DFT results

HSE06 ΔSCF on r2SCAN+rVV10 geometries run on clean p(2×2)-reconstructed Si0.5Ge0.5(100) surface with asymmetric dimers, C atom (in C2H5Zn; bonded to 3 H and C) of reacted ZnEt2 (split into C2H5Zn (on Ge) and C2H5 (on Si)), surface coverage 0.82 nm⁻² (remark: its lab check passed, but had no case like this; one random arrangement of the alloy; other products may be lower) finished: C 1s core-level binding energy (CLBE, from the surface's pre-adsorption vacuum level, aligned to one measured peak) = 289.43 eV
r2SCAN ΔSCF on r2SCAN+rVV10 geometries run on monoclinic HfO2(-111) fluorinated to 18.3 F atoms/nm², C atom (bonded to O and Co; C-O 1.17 Å, C-Co 1.72 Å) of intact adsorbed dicobalt hexacarbonyl tert-butylacetylene, surface coverage 0.76 nm⁻² (remark: its lab check passed, but had no case like this; the surface is metastable, as it has a lower form; a bond of the surface opens; less sure, as electrons probably drifted into a level that the hole pulls down) finished: C 1s core-level binding energy (CLBE, from the surface's pre-adsorption vacuum level, aligned to one measured peak) = 293.27 eV
r2SCAN ΔSCF on r2SCAN+rVV10 geometries run on (101)-oriented α-cristobalite SiO2 with a single-silanol surface concentration of 4.9 × 10¹⁴ cm⁻², C atom (in C12H21O5Ti; bonded to 3 H and C; C-C 1.49 Å) of the adsorbed product of the step O-Ti(C5Me5)(OMe)2* + O3 → O-Ti(OMe)2(C5Me5O3)* (earlier: Ti(C5Me5)(OMe)3 binds at O-H and loses OMe as MeOH), surface coverage 0.61 nm⁻² (remark: its lab check passed, but had no case like this; the product may have lower forms) finished: C 1s core-level binding energy (CLBE, from the surface's pre-adsorption vacuum level, aligned to one measured peak) = 291.09 eV
PBEsol ΔSCF on r2SCAN+rVV10 geometries run on bare amorphous Al2O3, C atom (in C2H6Ga; bonded to 3 H and Ga; one of 2 alike) of reacted GaMe3 (split into C2H6Ga (on O) and CH3 (on Al)), coverage 0.90 per nm² (remark: its lab check passed, but had no case like this; one small patch, and a learned potential made the glass; other products may be lower) finished: C 1s core-level binding energy (CLBE, from the surface's pre-adsorption vacuum level, aligned to one measured peak) = 289.26 eV
HSE06 ΔSCF on r2SCAN+rVV10 geometries run on bare, unpassivated (-111) surface of the monoclinic polymorph of ZrO2, C atom (in CF; bonded to F, and to O and Zr of the surface) of reacted CF2 (split into CF (on O and Zr) and F (on Zr)), surface coverage 0.75 nm⁻² (remark: its lab check passed, but had no case like this; other products may be lower; less sure, as electrons probably drifted into a level that the hole pulls down) finished: C 1s core-level binding energy (CLBE, from the surface's pre-adsorption vacuum level, aligned to one measured peak) = 293.82 eV
PBEsol ΔSCF on r2SCAN+rVV10 geometries run on O(2×2)/Ru(0001) surface with hcp-site O at 1/4 ML coverage, C atom (bonded to 3 H and N; C-N 1.47 Å; one of 3 alike) of intact adsorbed Hf(NEtMe)4, surface coverage 0.57 nm⁻² (remark: its lab check passed, but had no case like this) finished: BE(C 1s) relative to the Fermi edge with single-line experimental calibration = 285.06 eV
r2SCAN ΔSCF on r2SCAN+rVV10 geometries run on hydroxylated anatase TiO2(001) slab with 4.7 terminally bound OH per nm² of surface, C atom (bonded to 3 H and In; one of 3 alike) of intact adsorbed InMe3, surface coverage 0.78 nm⁻² (remark: its lab check passed, but had no case like this; the real surface's full reconstruction is left out) finished: C 1s core-level binding energy (CLBE, from the surface's pre-adsorption vacuum level, aligned to one measured peak) = 288.50 eV
HSE06 ΔSCF on r2SCAN+rVV10 geometries run on OH/H-terminated Ge(100)-(2×1) (one of each per dimer, all OH on the same side of the dimer row), C atom (in C8H24N4Ta; bonded to 3 H and N; one of 8 alike) of the adsorbed product of the step O-H* + Ta(NMe2)5 → O-Ta(NMe2)4* + HNMe2, surface coverage 0.78 nm⁻² (remark: its lab check passed, but had no case like this; the product may have lower forms) finished: C 1s core-level binding energy (CLBE, from the surface's pre-adsorption vacuum level, aligned to one measured peak) = 290.23 eV
PBEsol ΔSCF on r2SCAN+rVV10 geometries run on Cu(111) (clean surface), C atom (bonded to 3 H and C) of intact adsorbed HexSH, surface coverage 0.67 nm⁻² (remark: its lab check passed, but had no case like this) finished: BE(C 1s) relative to the Fermi edge with single-line experimental calibration = 284.34 eV
PBEsol ΔSCF on r2SCAN+rVV10 geometries run on bare TiN(100), C atom (bonded to H and 2 C; one of 3 alike) of intact adsorbed MgCp2, coverage 0.86 per nm² (remark: its lab check passed, but had no case like this; partly dissociated, with a bond stretched by over 18%) finished: BE(C 1s) relative to the Fermi edge with single-line experimental calibration = 284.76 eV